indium gallium aluminum nitride In₂Ga₃Al₃N₈ in No. 8, +1.5% strain along the [001] axis, no transverse cell relaxation / GGA-PBE / mean distance to the nearest neighbour: 1.956 Å / shortest distance from In to its first shell of neighbours: 2.114 Å / longest distance from In to its first shell of neighbours: 2.168 Å
Cs₂SiF₆ in No. 225, +2% strain along the [111] axis, no transverse cell relaxation / GGA-PBEsol / mean distance to the nearest neighbour: 2.034 Å / shortest distance from F to its first shell of neighbours: 1.709 Å / longest distance from F to its first shell of neighbours: 1.709 Å
hafnium titanium oxide HfTiO₄ in No. 123, in the unit cell of HfZrO₄ / GGA-PBEsol / mean distance to the nearest neighbour: 2.173 Å / mean distance from the Ti site to its 8 nearest neighbours: 2.167 Å
WMoAl10 in P312, +1.5% uniaxial strain along [1-100], other dimensions held / r²SCAN / mean distance to the nearest neighbour: 2.741 Å / shortest distance from Al to its first shell of neighbours: 2.734 Å / longest distance from Al to its first shell of neighbours: 2.893 Å